Simulation summary

Task: estimate the DD-PBE0 on HSE06 geometries result for a nearest-neighbor N_O–Ge_La pair in hexagonal lanthanum oxide (charge +3, spin 1/2, on the O site with 4 La at a mean 2.39 Å, about C1 symmetry, nucleus: La with 7 O at 2.30 to 2.82 Å, 3.64 Å from the atom with the most spin) (remark: the isotropic part lacks core polarization).
Answer: isotropic ¹³⁹La hyperfine coupling a 7.24 MHz and axial ¹³⁹La hyperfine coupling b (A∥ = a + 2b) 3.83 MHz